{"compound": "β-PbF2(111)", "system": "reaction Pb* + 2 F* + 2 SiH4(g) → Pb vacancy + PbH2(g) + 2 SiH3F(g) at a top Pb atom (originally bonded to 7 F), 1.35 nm² cell", "method": "RPBE//r2SCAN+rVV10", "remark": "r2SCAN+rVV10 missed its lab check on which materials etch; may include a rearrangement of the surface; the vacancy's form may be peculiar to r2SCAN+rVV10", "overall reaction energy per atom removed [eV]": 3.08}
{"compound": "subsurface interstitial F under the Ni/Si-terminated NiSi(010) surface", "system": "axes b < a < c, the most weakly bound atom of an adsorbed layer of 10.4 F atoms/nm² (6 per cell), with the others left on the surface, most stable site up to 2.15 Å deep", "method": "rev-vdW-DF2", "remark": "a whole plane shifted sideways, so it may depend on the slab's size; metastable, as a structure with a displaced host atom lies lower", "height of F above the clean surface's top atoms [Å]": -2.06, "distance from F to the nearest Si [Å]": 1.72, "distance from F to the nearest Ni [Å]": 2.13, "distance from F to the nearest other F of the layer [Å]": 4.50, "Bader charge of F [e]": -0.89}
{"compound": "ZnTe (F-43m) at 6.25% N occupancy of the Te site (1.1×10²¹ N atoms per cm³)", "system": "periodic dopant array, charge state q = 0, cell fixed to the undoped r2SCAN+rVV10 lattice, no SOC", "method": "HSE06 on r2SCAN geometries", "remark": "this method missed its lab check", "rise of the absorption edge (undoped host with as many holes in rigid bands) [eV]": 0.465, "optical effective mass (undoped host with as many holes in rigid bands) [m_e]": 0.533, "unscreened plasma energy (undoped host with as many holes in rigid bands) [eV]": 1.70}
{"compound": "gallium zinc oxide (amorphous, 1 Ga per 5 Zn)", "system": "O atom (neighbours Zn at 1.95 Å (which has 4 O), Zn at 1.97 Å (4 O), Zn at 2.01 Å (4 O), Ga at 2.05 Å (3 O); 2.4 Å from the defect) at an O vacancy holding one H (charge -1; as H on metal; the missing O was bonded to 2 Ga and 1 Zn; nearest metals Ga at 1.4 Å, Ga at 1.6 Å, Zn at 1.7 Å, Zn at 3.2 Å and Zn at 3.3 Å)", "method": "r2SCAN ΔSCF", "remark": "not checked against measurements; a learned potential made the glass; it may ionize in a larger cell; metals trap two of the electrons, and in HSE06 such forms are almost never as stable as charge +1; without the cell's charged background, about 0.2 eV higher per unit of positive charge", "core-level O 1s binding-energy shift (relative to its element's mean in the defect-free film) [eV]": -0.33}
{"compound": "Si2H6 on a single free h-BN sheet", "system": "non-dissociative adsorption, θ = 0.74 nm⁻²", "method": "r2SCAN+rVV10", "remark": "some Bader basins are ill defined", "net Bader charge on the adsorbate [e]": 0.00}
{"compound": "Ga_As substitutional defect near the HfO2/GaAs(110) interface", "system": "5.2 Å deep in GaAs, measured from interface 1 (upper (110) face of GaAs against HfO2), 4 Ga neighbours", "method": "HSE", "remark": "one site in one model; this method missed its lab check", "isotropic Ga-69 hyperfine coupling of the atom with the most spin (charge state +1) [MHz]": -117.8}
{"compound": "amorphous oxide with a metal composition of In:Ga:Zn = 2:1:3", "system": "14 O atoms (those within 4 Å of the defect) at an O vacancy holding one H (charge +1; as H on metal; the missing O was bonded to 2 In and 2 Zn; nearest metals Zn at 2.0 Å, In at 2.1 Å, In at 2.4 Å, Zn at 2.5 Å and Zn at 3.5 Å)", "method": "r²SCAN", "remark": "not checked against measurements; a learned potential made the glass; without the cell's charged background, about 0.2 eV higher per unit of positive charge", "mean initial-state O 1s binding-energy shift (relative to the same atoms without the defect) [eV]": 0.16}
{"compound": "*MoCl5 → *MoCl4 + *Cl on CO*-precovered Mo(110), 5.3 CO* nm⁻²", "system": "A = 1.12 nm²", "method": "r2SCAN+rVV10//rev-vdW-DF2", "remark": "the same calculation in rev-vdW-DF2 missed its lab check on clean surfaces' barriers; an adsorbed state may be short-lived; it may split as it lands", "activation barrier from the adsorbed reactant [eV]": 0.20}
{"compound": "amorphous oxide with a metal composition of In:Ga:Zn = 1:1:4", "system": "O atom (bonded to 1 Ga and 3 Zn; 3.00 Å from the defect) at interstitial H (charge -1; as a hydroxyl; nearest metals Zn at 2.3 Å, Zn at 2.5 Å, Zn at 2.5 Å, Zn at 2.6 Å and Zn at 2.9 Å)", "method": "HSE06 on r2SCAN geometries", "remark": "such values missed their lab check; a learned potential made the glass; metals trap two of the electrons, and in HSE06 such forms are almost never as stable as charge +1; includes a lasting rearrangement of the glass", "quadrupole coupling C_Q of ¹⁷O [MHz]": 2.89}
{"compound": "amorphous In-Zn oxide (In:Zn = 5:1)", "system": "O atom (neighbours Zn at 1.93 Å (which has 4 O), In at 2.07 Å (6 O), In at 2.10 Å (5 O)), defect-free, quenched sample 6, 1 eV broadening, energy scale calibrated to ZnO's measured peak", "method": "LAK with a full core hole on r2SCAN geometries", "remark": "such values missed their lab check; a learned potential made the glass", "onset of the O K-edge absorption (where the cross-section reaches 0.25 Mb) [eV]": 531.06, "centroid of the O K-edge absorption (over 528 to 548 eV) [eV]": 538.43, "peak energy of the O K-edge absorption (1st of 4 peaks) [eV]": 533.1, "peak energy of the O K-edge absorption (2nd of 4 peaks) [eV]": 539.2, "peak energy of the O K-edge absorption (3rd of 4 peaks) [eV]": 541.6, "peak energy of the O K-edge absorption (4th of 4 peaks) [eV]": 545.1}
{"compound": "bare InAs(110) surface", "system": "reaction GaCl3(g) → GaCl2* + Cl* (dissociative adsorption; GaCl2 goes to the As atom and Cl to the In atom) at two bonded surface atoms (bare In and bare As), surface supercell of 1.57 nm²", "method": "rev-vdW-DF2//r2SCAN+rVV10", "remark": "r2SCAN+rVV10 missed its lab check on barriers", "activation barrier (from the adsorbed state) [eV]": 0.76, "transition-state energy (relative to the separated reactants) [eV]": -1.27, "reverse barrier [eV]": 0.31}
{"compound": "OH-terminated SiO2(101) (α-cristobalite, single silanols, 4.9 OH nm⁻²)", "system": "etch step (*O)3SiF + H2O(g) → (*O)2SiF(OH) + *OH (H2O breaking the Si-O back bond; biaxially strained by -2%), in-plane cell area of 1.57 nm²", "method": "HSE06-D3(BJ)//r2SCAN+rVV10", "remark": "r2SCAN+rVV10 missed its lab check on barriers; a higher saddle may lie on the way", "activation barrier (from the adsorbed state) [eV]": 1.86, "transition-state energy (relative to the separated reactants) [eV]": 1.19, "reverse barrier [eV]": 1.15}